Simulation summary

crystal; symmetry; functional; result
PdPt2As; Cmcm; r²SCAN; "arsenic 4p occupation number per atom 3.3; E_F-referenced center of mass of the occupied As 4p partial DOS -5.86 eV"
Cs2MnVS4; Fddd; r2SCAN+rVV10; "magnitude of e²qQ/h at the Mn site 32.3 MHz; highest Mn NQR frequency 9.68 MHz; principal EFG component V_zz at the V site -7.33 ×10²¹ V/m²; quadrupole asymmetry parameter for vanadium 0.07; magnitude of e²qQ/h at the V site 9.21 MHz; highest V NQR frequency 1.97 MHz"